Calculated properties

| crystal | space group | theory | E_f [eV per atom] |
|---|---|---|---|
| calcium lanthanum selenide (Ca3LaSe4) | Cmmm | DFT (r2SCAN) | -2.26 |